When hexagonal close-packed Zr is calculated with r²SCAN, the density is 6.45 g/cm³, the energy above competing phases is 12 meV/atom, the cohesive energy is 5.68 eV/atom and the states at Fermi level is 0.76 per eV per atom. Experimentally, it has a density of 6.57 g/cm³ (300 K) and a cohesive energy of 609 kJ/mol (atomisation enthalpy). When Ca(OH)2·3H2O (space group P1, no. 1) is calculated with r2SCAN+D3, the density is 2.00 g/cm³. We ran r²SCAN on RhNiLiAs (space group P4/nmm, no. 129) and found that its density is 8.45 g/cm³, its energy above competing phases is 108 meV/atom, its cohesive energy is 4.06 eV/atom and its states at Fermi level is 0.37 per eV per atom. We ran r²SCAN on PdRb2H4 (space group P42/mnm, no. 136) and found that its density is 3.17 g/cm³, its energy above competing phases is -43 meV/atom and its cohesive energy is 2.48 eV/atom. When CoV3Zr2 (space group R-3m, no. 166) is calculated with r²SCAN, the density is 6.91 g/cm³, the cohesive energy is 5.12 eV/atom and the states at Fermi level is 0.60 per eV per atom. When NaP (space group P212121, no. 19) is calculated with LAK, the density is 2.14 g/cm³ and the energy above competing phases is -18 meV/atom. We ran r²SCAN on BeTiP (space group P63/mmc, no. 194) and found that its density is 4.07 g/cm³, its cohesive energy is 4.67 eV/atom and its states at Fermi level is 0.46 per eV per atom. We ran r²SCAN on MgCaCs2F6 (space group Fm-3m, no. 225) and found that its density is 4.52 g/cm³, its energy above competing phases is 9 meV/atom and its cohesive energy is 4.66 eV/atom. When La2Cd2C5N10 (space group C2/m, no. 12) is calculated with r²SCAN, the density is 4.29 g/cm³, the energy above competing phases is 24 meV/atom and the cohesive energy is 5.57 eV/atom. We ran r²SCAN on AgTiBS4 (space group Cmcm) and found that its density is 4.04 g/cm³, its cohesive energy is 4.31 eV/atom and its states at Fermi level is 0.145 per eV per atom. We ran r²SCAN on FeRh4Al3 (space group I4/mmm) and found that its density is 8.61 g/cm³, its energy above competing phases is 2 meV/atom, its cohesive energy is 5.59 eV/atom and its states at Fermi level is 0.24 per eV per atom. We ran r2SCAN+rVV10 on Mn2O3F (space group Amm2, no. 38) and found that its density is 4.86 g/cm³ and its cohesive energy is 4.99 eV/atom. When SrAgAl2Si (space group I4mm) is calculated with PBE, the density is 4.41 g/cm³, the energy above competing phases is -40 meV/atom, the cohesive energy is 3.46 eV/atom and the states at Fermi level is 0.23 per eV per atom. When NiCaC2 (space group Cc, no. 9) is calculated with PBE, the density is 4.00 g/cm³, the energy above competing phases is 7 meV/atom, the cohesive energy is 5.77 eV/atom and the states at Fermi level is 0.04 per eV per atom. We ran r²SCAN on Bi3YLi6 (space group P-3m1, no. 164) and found that its density is 5.83 g/cm³, its energy above competing phases is 62 meV/atom and its cohesive energy is 2.72 eV/atom. We ran r2SCAN+D4 on Si2I5 (space group P-1, no. 2) and found that its density is 3.99 g/cm³ and its energy above competing phases is 152 meV/atom. When SnPtHf (space group F-43m, no. 216) is calculated with r2SCAN+rVV10, the density is 12.93 g/cm³, the energy above competing phases is -221 meV/atom and the cohesive energy is 6.51 eV/atom. When Al2PtRh (space group P4/mmm, no. 123) is calculated with r²SCAN, the density is 10.57 g/cm³, the cohesive energy is 5.64 eV/atom and the states at Fermi level is 0.388 per eV per atom. When epsilon-FeO2H is calculated with r2SCAN+U+rVV10, the density is 4.47 g/cm³ and the energy above competing phases is -14 meV/atom. As measured, FeO2H (goethite (α), Pnma) has a density of 4.3 g/cm³ (natural mineral). We ran r2SCAN+U on Fe4La3O12 (space group Pmm2, no. 25) and found that its density is 6.06 g/cm³, its energy above competing phases is 76 meV/atom and its states at Fermi level is 0.12 per eV per atom. We ran PBE on KInSn2S6 (space group P-31m) and found that its density is 3.35 g/cm³ and its cohesive energy is 3.43 eV/atom. When KInSn2S6 (trigonal) is measured, the density is 3.162 g/cm³ (100 K, calculated from X-ray cell). When VCaLi3N3 (space group C2/m, no. 12) is calculated with r2SCAN+rVV10, the density is 2.99 g/cm³, the energy above competing phases is 25 meV/atom and the cohesive energy is 4.36 eV/atom. When NbEr5Ba14O24 (space group R-3, no. 148) is calculated with HSE06, the density is 6.78 g/cm³ and the energy above competing phases is 33 meV/atom. When YNbN2 (space group P63/mmc) is calculated with r²SCAN, the density is 7.16 g/cm³ and the cohesive energy is 6.68 eV/atom. We ran r2SCAN+rVV10 on PtI3Cl (space group P-1, no. 2) and found that its density is 6.27 g/cm³, its energy above competing phases is 26 meV/atom and its cohesive energy is 2.64 eV/atom. We ran r²SCAN on MnP-type NiSi (space group Pnma) and found that its density is 6.06 g/cm³, its energy above competing phases is -28 meV/atom, its cohesive energy is 5.14 eV/atom and its states at Fermi level is 0.25 per eV per atom. As measured, it has a density of 5.92 g/cm³. We ran r²SCAN on W2Os4GaSb (space group P4/mmm) and found that its density is 17.99 g/cm³, its energy above competing phases is 414 meV/atom, its cohesive energy is 6.40 eV/atom and its states at Fermi level is 0.59 per eV per atom. When CrHgPb2O6 (space group P-1, no. 2) is calculated with PBE, the density is 6.78 g/cm³, the energy above competing phases is -13 meV/atom and the cohesive energy is 4.24 eV/atom. We ran r²SCAN on ThOS (space group P4/nmm, no. 129) and found that its density is 8.68 g/cm³, its energy above competing phases is -103 meV/atom and its cohesive energy is 7.27 eV/atom. As measured, it has a density of 8.78 g/cm³ (PbFCl type, X-ray density). When TbZrF7 (space group P21/m) is calculated with PBE, the density is 4.36 g/cm³ and the energy above competing phases is -17 meV/atom. We ran r2SCAN+rVV10 on TaAu2I2F5 (space group P-1, no. 2) and found that its density is 6.81 g/cm³, its energy above competing phases is 74 meV/atom, its cohesive energy is 4.36 eV/atom and its states at Fermi level is 0.11 per eV per atom. When AlLiSiO4 (space group I-4, no. 82) is calculated with r²SCAN, the density is 2.60 g/cm³. Measurements on AlLiSiO4 (eucryptite, R-3) find a density of 2.657 g/cm³.